Formula & Method & Calculated least direct gap [eV] & measured \\
\hline
BCT-zinc oxide & hybrid DFT (HSE06) & 2.53 & ZnO (wurtzite, P63mc): band gap 3.2 eV \\